Mg4Pb4TeS3Se4 (P1) / HSE06 / electron effective mass: 0.42 electron masses
SrCaSi2N2 (P21/m) / N12 / volume: 15.9 Å³ per atom
Ge2O3, neutral Ge monovacancy (V_{Ge}) (3-fold site) in a sheet, 30-atom cell / LAK / electron affinity: 2.21 eV
Nb4Ru5Co (C2/m) / HSE06 / calculated band gap: 0.00 eV
Ba2HgAsSb (P-1), neutral Ba vacancy (8-fold site), 30-atom cell, from the pure elements / SevenNet-0 (machine-learned potential) / formation energy: 3.26 eV
Cu2ZnSnO4 (C2/m), neutral Zn antisite on the Sn site (Zn_{Sn}), 32-atom cell / DD-RSH-CAM (remark: doubtful) / calculated widest gap near the Fermi level: 0.673 eV / calculated gap between filled and empty levels: 0.000 eV
Mg3CuAl3Ge2 (10-10) surface (P-62m), 5.8 Å film / HSE06 (remark: doubtful) / work function: 4.23 eV
TaNb2Si6 (C222) / r2SCAN / density of states within about 0.4 eV of the Fermi level: 0.288 states/eV per atom / shear modulus (Hill average): 152.5 GPa / Young's modulus (Hill average): 360.2 GPa / Poisson's ratio (Hill average): 0.181 / longitudinal speed of sound in a polycrystal: 7.584 km/s / transverse speed of sound in a polycrystal: 4.732 km/s